Simulation summary

formula & symmetry & case & method & result \\
\hline
YGa$_{3}$ & C2/m, no. 12 & - & DFT (PBEsol) & DOS within ~0.4 eV of E$_{F}$ 0.326 states/eV per atom \\
CdHg$_{4}$STe$_{4}$ & Imm2, no. 44 & (100) facet, film 9.0 angstroms in thickness & HSE12s & ionisation energy 5.64 eV \\
Mg5Ag2Zn & Pbam & neutral Zn vacancy, 32-atom cell & hybrid DFT (HSE06) & DOS within ~0.4 eV of E$_{F}$ 0.265 states/eV per atom \\
Y$_{2}$AuIn$_{8}$ & P4/mmm, no. 123 & neutral carbon at an interstitial site (C$_{\mathrm{i}}$), 33-atom supercell, referenced to the pure elements & r2SCAN+D3(BJ)-ATM & formation energy 2.06 eV \\